Simulation summary

HSE06 gives a near-interface V_Si at SiO2/relaxed Si0.75Ge0.25(001) (3.8 Å deep on the Si0.75Ge0.25 side of interface 1, 1 Ge + 3 Si nearest neighbours, EF = E_VBM(Si0.75Ge0.25), referenced to elemental Si) (remark: one site in one model; includes a wider rearrangement of the stack; the carrier is trapped on other atoms nearby; its rebonding leaves an atom further out short of a bond; the defect moves or rebonds away from this site; not checked against measurements) an E^f (q = -2) of 4.42 eV.

BEEF-vdW on rev-vdW-DF2 geometries predicts that an ordered monolayer of the phosphonic acid C7H9O3P (R-PO(OH)2 → RPO3H* + H*, R = benzyl, H* on a surface anion) on bare rutile TiO2(110) (2-molecule cell, 5.23 molecules/nm²) (remark: not checked against measurements; sensitive to the slab's thickness; not every molecule is bonded to the surface; protons moved, so the layer isn't quite the equation's product) has an average reaction energy per adsorbate (uncoated surface and gas as reference, negative = favourable) of -1.21 eV.

r²SCAN on r²SCAN+rVV10 geometries predicts that an F atom (in F5W; bonded to W; F-W 1.89 Å) of the adsorbed product of the step WF6 → WF5* + F* on pristine rhodium (111) substrate (adsorbed at an areal density of 1.01/nm²) (remark: the product may have lower forms; a charge-transfer final state, so the main line may lie higher) has a F Bader charge (core-hole state, incl. hole charge) of 0.02 e and a Bader electron gain ΔN of the adsorbate in response to core ionization (overestimates the transferred charge) of 0.83.

PBEsol gives vacancy-compensated Gd-doped HfO2 (monoclinic, P21/c) with 12.5% Gd on cation sites and 3.12% vacancies on O sites (epitaxial constraint: polar phase (001), biaxial strain -2%, orientation of lowest energy for this phase, 1 SQS, Hf28Gd4O62) (remark: not checked against measurements) an energy relative to the polar o-phase (Pca2_1) film of -14.4 meV per formula unit.

ωB97M-V/SMD//B3LYP-D4 predicts that Al–As bond oxidation in AlCl2(H2O)-AsH2 (AlAs cluster model) by aqueous H2O2 (with 3 extra water molecules treated explicitly, 1 mol L⁻¹ etchant, oxidation via a multistep mechanism) (remark: this method missed its lab check; includes the metal's uptake of water; the metal may hold too few waters) has an electronic energy ΔE of the prereaction complex referenced to the free reactants of -58.7 kJ mol⁻¹, a TS1 (H transfer) ΔEel vs. infinitely separated reactants of -9.0 kJ mol⁻¹, an electronic energy of the first intermediate relative to the separated reactants (with the bond whole and no new group other than water on the metal) of -111.0 kJ/mol, an E_elec of the Al–O bond-forming transition state TS2 relative to the sum of the isolated reactant energies of -77.9 kJ mol⁻¹, a ΔEel of INT2 vs. separated reactants (scissile bond intact, new non-aqua ligand on the metal) of -97.5 kJ mol⁻¹ and an electronic energy change from the separate reactants to transition state 3 (2 hydrogen transfers) of -65.1 kJ mol⁻¹.

DD-PBE0 on HSE06 geometries gives a complex of a substitutional Ga impurity at the Hf site and the H interstitial (Ga_{Hf}–H_{i}) in ordered Hf0.5Zr0.5O2 (No. 7) (polar orthorhombic phase, Hf and Zr in alternate (001) planes, charge -1, spin 1/2, about C1 symmetry, nucleus: H with 1 O at 1.02 Å, 1 Ga at 1.90 Å and 1 Hf at 2.56 Å, part of the defect, 1.9 Å from the atom with the most spin) (remark: this charge is never the stable one) a ¹H Fermi contact coupling of 44.9 MHz, an axial component b of the ¹H hyperfine tensor (with A∥ = a + 2b) of 30.0 MHz and a net unpaired spin inside the atomic Voronoi polyhedron of 0.230 electrons.

HSE06 predicts that a complex of a substitutional Li impurity at the Ga site and a substitutional Zr impurity at the Ga site (Li_{Ga}–Zr_{Ga}) in β-gallium(III) oxide (No. 12) (charge +1, spin 1, on the Ga site with 4 O at a mean 1.84 Å and the Ga site with 6 O at a mean 2.00 Å, about C1 symmetry, nucleus: O with 3 Ga at 1.86 to 2.00 Å, 4.95 Å from the atom with the most spin) has an isotropic hyperfine parameter a for ¹⁷O of -14.8 MHz, an A_dip(¹⁷O) (A∥ = A_iso + 2A_dip) of -10.5 MHz, an eQV_zz/h at the ¹⁷O nucleus of 3.89 MHz, a η_EFG of 0.12, a net unpaired spin inside the atomic Voronoi polyhedron of 0.117 electrons and a s-orbital spin population in the atom's PAW sphere of 0.004 electrons.

HSE06 gives a single oxygen vacancy with an added NH unit near the amorphous HfO2/amorphous SiO2 heterointerface (distance from interface 1 into the amorphous HfO2: 0.3 Å) (remark: one site in one model; includes a wider rearrangement of the stack; not checked against measurements) a binding energy relative to an isolated NH radical (positive if bound) with the Fermi level at the conduction band minimum of amorphous HfO2 of 7.87 eV.

r²SCAN+rVV10//rev-vdW-DF2 gives HCO adsorbed on the Mo(321) surface precovered with 7.2 × 10^14 Cl atoms/cm² (surface cell area 1.11 nm²) (remark: the same calculation in rev-vdW-DF2 missed its lab check on clean surfaces) a formation energy referenced to gas-phase CH4, H2O and H2 of 0.86 eV and a change in adsorbate binding energy from the clean surface (positive = weakened, negative = strengthened) of 0.65 eV.

ωB97X-D3(BJ) gives gaseous Zr(NCO)(NMe2)3⁻ (doublet, anion of: tris(dimethylamido)(isocyanato)zirconium) an energy of zero-point vibrations of 6.912 eV.

r²SCAN molecular dynamics predicts that the recoil ejection of N from the surface of bare cubic TaN(100) (PKA: outermost N, 5 N-Ta bonds to the surface, recoil energy 10.02 eV at polar angle 25° from the outward normal, random unblocked azimuth, 0.77 nm² cell, 0 K, single MD trajectory) has a backward pull on the N atom 73.92 fs into the trajectory of 0.20 eV/Å.

r²SCAN gives a Zn atom (bonded to 3 O; to 4 O without the defect; 2.57 Å from the defect) at an O vacancy with one H 2.8 Å away (charge -1; as H on metal; the missing O was bonded to 2 Ga and 1 Zn; the metals nearest to the vacant site are Ga at 1.5 Å, Ga at 1.5 Å, Zn at 2.6 Å, Ga at 3.5 Å and Zn at 3.5 Å) in a-GaZnO (Ga:Zn = 2:1) (remark: not checked against measurements; a learned potential made the glass; metals trap two of the electrons; without the cell's charged background, about 0.2 eV higher per unit of positive charge; with the core hole its sign may differ) a ΔEB(Zn 1s, initial state) with respect to the pristine-film Zn average of 0.30 eV and a ΔEB(Zn 1s, initial state) with respect to the same site in the defect-free cell of 0.93 eV.